{"compound": "interstitial O in amorphous In-Ga-Zn oxide (In:Ga:Zn = 4:1:1)", "system": "at a site where it rests at charge 0 as a peroxide ion, with O bonded to In at 2.22 Å, In at 2.30 Å, In at 2.30 Å, and O bonded to In at 2.16 Å, In at 2.17 Å", "method": "DD-PBE0", "remark": "a learned potential made the glass; not checked against measurements, and a related check on crystals missed; a single hole may be bound too weakly; one site in one model; includes a lasting rearrangement of the glass", "effective U of the defect [eV]": -0.97}
{"compound": "neutral He atom interacting with a neutral Ag atom in vacuum", "system": "lowest electronic state found, head-on collision, vs. center-of-mass energy", "method": "scalar-relativistic r2SCAN", "remark": "not checked against measurements", "r_min(E = 1000 eV) [Å]": 0.2755, "r_min(E = 3000 eV) [Å]": 0.1552}
{"compound": "a-InGaZnO (In:Ga:Zn = 2:1:1)", "system": "O atom (bonded to 4 In; 3.02 Å from the defect) at interstitial H (charge +1; as a hydroxyl; nearest metals Zn at 2.5 Å, In at 2.6 Å, In at 2.7 Å, In at 2.9 Å and In at 3.2 Å)", "method": "HSE06 on r2SCAN geometries", "remark": "such values missed their lab check; a learned potential made the glass", "¹⁷O quadrupolar coupling constant C_Q [MHz]": 3.04}
{"compound": "B32 LiAl", "method": "HSE", "remark": "not checked against measurements", "G/A (ballistic) across (001) [×10¹⁵ S/m²]": 0.145, "G/A (ballistic) across (110) [×10¹⁵ S/m²]": 0.145, "G/A (ballistic) across (111) [×10¹⁵ S/m²]": 0.142, "ballistic conductance per area, mean over all planes [×10¹⁵ S/m²]": 0.145}
{"compound": "the aqueous cleavage of the Si-N bond of Si(NH2)3-NHSiH3 (a cluster model of silicon nitride) by HF with HCl", "system": "3 further explicit waters, etchant at 1 mol/L, its parts already together, associative path", "method": "PBE0-D3(BJ)/SMD//B3LYP-D4", "remark": "this method missed its lab check", "free energy of the pre-reaction complex with respect to the isolated reactants at 25 °C [kJ mol⁻¹]": -43.4, "G_rel of the 1st TS (forming Si–F bond, 25 °C, zero at separated reactants) [kJ mol⁻¹]": -21.7, "Gibbs energy change from the separated reactants to the first intermediate (adduct) at 25 °C [kJ mol⁻¹]": -115.4, "Gibbs free energy change ΔG on going from the separated reactants to the second TS (Si–O bond formation) at 25 °C [kJ mol⁻¹]": -54.4, "Gibbs free energy change from the separated reactants to the second intermediate, an adduct, at 25 °C [kJ mol⁻¹]": -67.0, "G_rel of the 3rd TS (2 H transfers, T = 25 °C, separated reactants as reference) [kJ mol⁻¹]": -69.9}
{"compound": "surface reaction Rh(CH2CHCH2)(CO)_ads → Rh(CH2CHCH2)_ads + CO_ads over Rh(211)", "method": "r2SCAN+rVV10//rev-vdW-DF2", "remark": "this method puts whole depositions too far uphill; the slab's lower magnetic state isn't used", "reaction energy at infinite separation of the adsorbed species [eV]": -0.01}
{"compound": "gaseous SiHMeCl2⁻", "system": "doublet, anion of: dichloro(methyl)silane", "method": "ωB97X-D3(BJ)", "remark": "the ion is at best metastable", "Cl–Si–H angle [degrees]": 94}
{"compound": "(0001) surface of wurtzite CoO bearing 5.7 bridging OH groups per square nanometre, representing cobalt native oxide", "system": "reaction OH* + Hacac → acac* + H2O (Hacac = acetylacetone (enol)), 1.40 nm² slab cell, gas phase at 10 Pa", "method": "transition-state theory on optB88-vdW//r2SCAN+rVV10", "remark": "not checked against measurements; this method nearly closes the oxide's gap", "E_A (Arrhenius) for volatile product desorption at 250 °C [eV]": 0.57, "250 °C desorption rate constant of the gaseous product, as log10(k/s⁻¹)": 10.6}
{"compound": "the aqueous equilibrium [Pb(H2O)6]²⁺ + HO2⁻ ⇌ [Pb(HO2)(H2O)4]⁺ + 2 H2O", "system": "ligand, in any protonation state: peroxide", "method": "ωB97M-V/SMD//B3LYP-D4 with no outer waters", "remark": "this method missed its lab check; the method's mean absolute error on like measurements is 8.1 log units", "log₁₀ K_bind (25 °C)": 11.7, "standard Gibbs free energy of reaction at 25 °C [kJ mol⁻¹]": -67.0}
{"compound": "surface species AlH2(Me-amd) on aluminum/scandium-terminated Al3Sc(111)", "system": "Me-amd: N,N'-dimethylacetamidinate", "method": "detailed balance with unit sticking on optB88-vdW//rev-vdW-DF2", "remark": "the same calculation in rev-vdW-DF2 missed its lab check on binding energies; some starts fell apart, so it may be short-lived", "log10 of the rate constant for desorption in s⁻¹ at 200 °C": 5.3, "log10 of the rate constant for desorption in s⁻¹ at 300 °C": 8.0, "log10 of the rate constant for desorption in s⁻¹ at 400 °C": 9.9}
{"compound": "pristine Mo(110)", "system": "reaction Ta(NtBu)(NMe2)3 → C10H26N4Ta* + H* (by C-H scission; Ta(NtBu)(NMe2)3 = (tert-butylimido)tris(dimethylamido)tantalum), 1.12 nm² surface unit cell", "method": "r2SCAN+rVV10", "remark": "not checked against measurements", "reaction energy to the adsorbed products relative to the separated reactants (annealed surface) [eV]": -4.94}
{"compound": "hydroxylated bixbyite In2O3(111), with 3.4 bridging OH per nm²", "system": "C atom (in C6H6N; bonded to H and 2 C; one of 5 alike) of the adsorbed product of the step OH* + aniline → NHPh* + H2O, coverage 0.56 per nm²", "method": "r2SCAN+rVV10", "remark": "the product may have lower forms", "bond distance R(C–H) [Å]": 1.08, "lower end of the C–C bond-length range [Å]": 1.39, "maximum bond distance r_max(C–C) [Å]": 1.43, "height h above the top non-H atom of the adsorbate-free slab [Å]": 0.8}